{"formula": "Ti2Ru4PtAl3(11-20) slab", "sg": "No. 160", "case": "4.3 Å thick layer", "xc": "DFT-PBEsol", "surface energy [J/m2]": 2.54}
{"formula": "BeHgS2", "sg": "No. 160", "xc": "DFT-PBEsol", "remark": "without LO-TO splitting", "highest zone-center phonon frequency [cm-1]": 589}
{"formula": "Na2LiRhCl6", "sg": "No. 146", "case": "neutral sodium vacancy (site 1 of 2), 30-atom host supercell, chemical potentials taken from the elemental phases", "xc": "PET-OMat-S (machine-learned potential)", "formation energy [eV]": 3.49}
{"formula": "Pb7Se6Te", "sg": "No. 2", "case": "neutral selenium vacancy (site 2 of 3), 28-atom host supercell, chemical potentials taken from the elemental phases", "xc": "DFT (r2SCAN)", "formation energy [eV]": 2.53}
{"formula": "BeAgVO4", "sg": "I-4", "case": "neutral Be interstitial, 35-atom cell", "xc": "DSH", "calculated gap between filled and empty levels [eV]": 4.434, "net spin moment of the cell [μB]": 2, "largest spin moment on one atom [μB]": 0.820}
{"formula": "MoRu6", "case": "thin film exposing the (001) face, ~12 Å thick ({210} of the parent cubic lattice)", "xc": "DFT-PBEsol", "density of states within about 0.2 eV of the Fermi level [states/eV per atom]": 1.162}
{"formula": "vanadium dioxide", "sg": "No. 12", "lab value": "V2O4 (monoclinic distorted rutile, P21/c): formation enthalpy = -341.2 kcal/mol (298.15 K)", "xc": "DFT-PBEsol", "formation energy [eV/atom]": -2.40}
{"formula": "SrSn2Te3", "sg": "Pmc21", "case": "(110) surface, 12.1 Å film", "xc": "DFT-PBEsol", "surface energy [J/m2]": 0.37}
{"formula": "Hf2CrB6", "sg": "P6/mmm", "xc": "DFT-PBEsol", "net magnetic moment [μB/atom]": 0.21}
{"formula": "CrAu5", "sg": "No. 65", "case": "molybdenum-on-chromium substitution, 1 out of 4", "xc": "r²SCAN+rVV10", "density of states within about 0.4 eV of the Fermi level [states/eV per atom]": 0.362, "spin polarisation near the Fermi level [%]": -2.91, "net spin moment of the cell [μB]": 0.715, "largest spin moment on one atom [μB]": 3.969}
{"formula": "Y2Pt2Bi(100) slab", "sg": "No. 127", "case": "3.9 Å thick layer", "xc": "DFT-PBEsol", "work function [eV]": 3.98}
{"formula": "Sc2InS(11-20) slab", "sg": "No. 160", "case": "3.5 Å thick layer", "xc": "DFT-PBEsol", "calculated band gap [eV]": 0.00}
{"formula": "ScHfIr2(100) slab", "sg": "No. 139", "case": "6.6 Å thick layer", "xc": "optB88-vdW", "remark": "doubtful: it includes the strain energy of another functional's geometry", "surface energy [J/m2]": 2.04}
{"formula": "Hf3Si2", "case": "(101) film, about 8 Å thick, with Ta for the outermost Hf", "xc": "hybrid DFT (HSE06)", "calculated band gap [eV]": 0.00}
{"formula": "Pb4MgTe3Se2", "sg": "No. 107", "xc": "r²SCANh", "calculated band gap [eV]": 1.48}
{"formula": "Hf2Pt3Ni3", "sg": "P63/mmc", "case": "neutral Ni vacancy, 48-atom cell", "xc": "DFT-PBEsol", "density of states within about 0.4 eV of the Fermi level [states/eV per atom]": 0.236}
{"formula": "ordered In0.5GaAl0.5O3(110) slab", "sg": "No. 15", "case": "13.0 Å thick layer", "xc": "sX-LDA", "electron affinity [eV]": 4.54}
{"formula": "LaAs5", "sg": "P21/m", "case": "Pb substituting for As (5-fold site), 1 in 30", "xc": "DFT (r2SCAN)", "substitution energy [eV]": 0.65}
{"formula": "MgScIr4Ga2", "sg": "P4/mmm", "case": "neutral Mg vacancy, 32-atom cell, from the pure elements", "xc": "optB88-vdW", "remark": "doubtful: it includes the strain energy of another functional's geometry", "formation energy [eV]": 2.26}
{"formula": "YRh2As2", "sg": "No. 129", "case": "neutral rhodium vacancy (5-fold site), calculated in a cell of 30 atoms", "xc": "DFT (r2SCAN)", "density of states within about 0.4 eV of the Fermi level [states/eV per atom]": 0.511}
{"formula": "BiSb3Se4Te2", "sg": "No. 8", "xc": "rVV10", "remark": "doubtful: the gap is so narrow that the bands may be inverted", "mean electron effective mass [m_e]": 0.11}
{"formula": "Hf5VAg4", "sg": "No. 65", "xc": "hybrid DFT (HSE06)", "remark": "doubtful: the cell and its end members may not have kept one structure", "energy of mixing from V3Ag2 and Hf3Ag2 in the I4/mmm structure [meV/atom]": -71.23}
{"formula": "In7As2Sb5", "sg": "No. 12", "case": "silicon-on-arsenic substitution, 1 out of 6", "xc": "hybrid DFT (HSE06)", "remark": "doubtful", "substitution energy [eV]": 1.32}
{"formula": "TiCo2Al2", "sg": "No. 160", "case": "gallium-on-cobalt substitution (next to 6 Al and 6 Co), 1 out of 14", "xc": "DFT-PBEsol", "density of states within about 0.4 eV of the Fermi level [states/eV per atom]": 0.974, "spin polarisation near the Fermi level [%]": -15.81, "net spin moment of the cell [μB]": 6.213, "largest spin moment on one atom [μB]": 0.647}